Calculated properties

| crystal | case | method | remark | result |
|---|---|---|---|---|
| free-standing Hf₀.₅Zr₀.₅O₂ slab (parent phase: monoclinic P21/c, orientation: (001), cation layers: 8) | Hf/Zr alternating plane by plane, after adsorption of 2 H₂O per side per 27 Å² cell | r²SCAN+rVV10 | not checked against measurements; sensitive to the arrangement of H | eff. coordination no., cation layer 7 from the higher-vacuum-level side 6.7; eff. coordination no., cation layer 8 from the higher-vacuum-level side 6.6 |
| isolated slab with 12 metal-atom layers built from bulk ferroelectric Pca21 ZrO₂ in the (101) orientation | polar along c, added OH⁻/H⁺ ion pairs at 1 per 37 Å² cell, anion on the positive face and cation on the negative | r²SCAN+rVV10 | not checked against measurements | ECoN in cation layer 7 (numbered from the positive face of the polarization) 6.8; ECoN in cation layer 8 (numbered from the positive face of the polarization) 6.8; ECoN in cation layer 9 (numbered from the positive face of the polarization) 6.7; ECoN in cation layer 10 (numbered from the positive face of the polarization) 6.8; ECoN in cation layer 11 (numbered from the positive face of the polarization) 6.4; ECoN in cation layer 12 (numbered from the positive face of the polarization) 5.0 |
| isolated slab with 8 metal-atom layers built from bulk ferroelectric Pca21 HfO₂ in the (101) orientation | polar c axis, 1×2 supercell, 3 OH⁻ adsorbed on the positive surface and as many H⁺ on the negative surface per 73 Å² cell | r²SCAN+rVV10 | not checked against measurements | ECoN in cation layer 7 (numbered from the positive face of the polarization) 6.4; ECoN in cation layer 8 (numbered from the positive face of the polarization) 5.0 |